MACE-MPA-0 (machine-learned potential) predicts that orthorhombic Zr2Ru3PtSi3 (space group Amm2) has an E_f of -0.81 eV/atom.
LAK gives monoclinic Mg4BiAsN6 (space group Cm) (remark: doubtful: it includes the strain energy of another functional's geometry) an E_f of -0.42 eV/atom.
RPA@r²SCAN predicts that rhombohedral PdSnF6 (space group R-3m) (remark: doubtful: it includes the strain energy of another functional's geometry) has an E_f of -1.61 eV/atom.
MACE-MPA-0 (machine-learned potential) predicts that Hf3TaTi6Ir2 (space group R3m) has an E_f of -0.38 eV/atom.